compound & case & functional & remark & result \\
\hline
HCHO* → HCO* + H* on Ir(111) precovered with 1.9 hfac nm⁻² & 1.61 nm² cell, hfac: hexafluoroacetylacetonate & rev-vdW-DF2 & the saddle is mainly another motion than the bond's breaking & transition-state C–H bond length for the bond being broken 1.16 Å; magnitude of the imaginary frequency at the transition state in the rigid-slab approximation 134 1/cm; net charge on the adsorbate at the saddle point (Bader partitioning) -0.37 e; ΔZPE‡ (forward) -0.09 eV \\
reaction Ti(N(CH3)2)2Cl2* → Ti(CH3NCH2)(N(CH3)2)Cl2* + H* on Al-terminated Al3Ti(110) precovered with 17.9 Ti per nm² & 1.4 nm² surface supercell & rev-vdW-DF2 & the surface itself rearranges; the program warned about an electronic state; the layer rearranges into a lower form than its reference & transition-state C–H bond length for the bond being broken 1.55 Å; magnitude of the imaginary frequency at the transition state in the rigid-slab approximation 1062 1/cm; ΔZPE‡ (forward) -0.16 eV \\